intermetallic Mg₄Ga₂Al₅ (P2/m, no. 10) by r²SCAN => V/N 18.3 Å^3/atom
Hf6MoSb2 (P-62m) by r²SCAN => V/N 21.3 Å^3/atom
P₂Te (C2/m, no. 12) by r2SCAN+rVV10 => V/N 23.9 Å^3/atom
C₁₁H₁₄O₄ (P2₁, no. 4) by r2SCAN+rVV10 => V/N 8.1 Å^3/atom
intermetallic ScMgPt (Pnma, no. 62) by r²SCAN => V/N 18.9 Å^3/atom
Sr₂TeSe (P4/mmm, no. 123) by r2SCAN+rVV10 => V/N 33.9 Å^3/atom
Mg2ZnAl3 (Cm) by r²SCAN => V/N 18.8 Å^3/atom
Ba6RhAg3 (P21/c) by r²SCAN => V/N 41.8 Å^3/atom